We ran PBE0 on the C-F pair (C(Al)–F(O)) in corundum (Al₂O₃) (remark: C_Al–F_O can rearrange into a lower defect) and found that its binding energy E_b ((C(Al)-F(O))³⁺ from C(Al)²⁺ + F(O)⁺, positive if bound) is 0.19 eV, its binding energy E_b ((C(Al)-F(O))²⁺ from C(Al)⁺ + F(O)⁺, positive if bound) is 0.55 eV, its binding energy E_b ((C(Al)-F(O))⁺ from C(Al)⁰ + F(O)⁺, positive if bound) is 0.92 eV and its binding energy E_b ((C(Al)-F(O))⁰ from C(Al)⁻ + F(O)⁺, positive if bound) is 1.23 eV. When a substitutional C impurity at the O site in triclinic Ag₆Mo₁₀O₃₃ (P1̄) (on the 2i (0.19, 0.18, 0.52) site) is calculated with r2SCAN with HSE06 band edges, the ε(+/2+) − E_v is 1.63 eV and the E_c − ε(+/2+) is 1.49 eV. When a neutral missing Zn atom in cubic La₆Pd₁₃Zn₄ (Im3̄m) (under zinc-rich conditions) is calculated with DFT-r2SCAN, the unrelaxed formation energy E_f is 1.84 eV and the change in net magnetisation is 0.0 μ_B. When the (10-1) surface of Sr2Cu2ZrS5 (C2/m) (ending in Cu over S) is calculated with DFT-r2SCAN, the mean of the two principal surface stresses (tension positive) is 0.2 N/m. We ran r2SCAN+rVV10 with HSE06 band edges on a native Sb interstitial in triclinic CsSbH₂Cl₈ (P1̄) (host decomposition products as atomic reservoirs) (remark: further charges may be stable) and found that its defect formation energy of the +3 charge state for E_F at the valence band edge is -2.32 eV, its defect formation energy of the +2 charge state for E_F at the valence band edge is -1.73 eV, its defect formation energy of the +1 charge state for E_F at the valence band edge is -0.46 eV, its defect formation energy of the 0 charge state for E_F at the valence band edge is 1.50 eV and its defect formation energy of the -1 charge state for E_F at the valence band edge is 4.10 eV. We ran r2SCAN+rVV10 with HSE06 band edges on a H interstitial defect in orthorhombic Ag₂GeTeS₂ (Imm2) (growth conditions giving the lowest defect formation energy) and found that its formation energy (E_F = E_g/2) is 1.21 eV. When the (001) surface of ScNi2P2 (I4/mmm) (ending in half a plane of Sc over P) is calculated with DFT-r2SCAN, the vertical relaxation of surface scandium (negative towards the centre of the slab) is -0.36 Å. We ran DFT-r2SCAN on the (010) surface plane of orthorhombic La₄Au₃Ge (Pmm2) (terminated by La₂AuGe over La₂Au₂ and, on the other side, terminated by La₂Au₂ over La₂AuGe) and found that its averaged surface energy E_surf is 0.94 J m⁻² and its mean tensile surface stress τ (in-plane average) is 1.0 N/m. When the (10-11) surface of LiSr3RuO6 (R-3c) (ending in half a plane of LiSr over O, from the bulk band edges) is calculated with DFT-r2SCAN, the E_vac − E_VBM is 4.3 eV. When a substitutional N impurity at the Te site in orthorhombic HgCd₂Te₃ (Cmc2₁) (Wyckoff position 8b at (0.17, 0.33, 0.87), most favourable chemical potential limit for the defect) is calculated with r2SCAN+rVV10 with HSE06 band edges, the defect formation energy of the +1 charge state for E_F at the valence band edge is 4.69 eV, the defect formation energy of the 0 charge state for E_F at the valence band edge is 4.15 eV and the defect formation energy of the -1 charge state for E_F at the valence band edge is 4.19 eV. When the (201) surface plane of monoclinic BaBi₂O₄ (C2/m) (terminated by Bi over O, from the bulk band edges) is calculated with DFT-HSE06, the E_vac − E_VBM is 5.0 eV. When the (10-10) surface of Zn2InGaO5 (P63/mmc) (ending in Zn2O3 over In2Ga2O4, from the bulk band edges) is calculated with DFT-HSE06, the E_vac − E_VBM is 7.2 eV. We ran DFT-r2SCAN on the (210) surface plane of orthorhombic EuAl₂Ge (Pnma) (terminated by Al over Ge) and found that its work function φ is 3.9 eV. We ran DFT-r2SCAN on the (311̄) surface plane of monoclinic CaN (C2/m) (terminated by Ca over CaN₂) and found that its mean of the two principal surface stresses (tension positive) is 1.2 N/m. We ran r2SCAN with HSE06 band edges on interstitial O in K3(SeO4)F (I4/mcm) (in the growth that favours it most) and found that its defect formation energy of the +2 charge state for E_F at the valence band edge is 1.60 eV, its defect formation energy of the +1 charge state for E_F at the valence band edge is 1.59 eV, its defect formation energy of the 0 charge state for E_F at the valence band edge is 3.19 eV, its defect formation energy of the -1 charge state for E_F at the valence band edge is 6.94 eV and its defect formation energy of the -2 charge state for E_F at the valence band edge is 11.97 eV. We ran DFT-r2SCAN on the (110) surface plane of orthorhombic Co₂AlB₂ (Cmmm) (terminated by Co over B) and found that its local magnetic moment of the topmost Co atoms is 0.87 μ_B.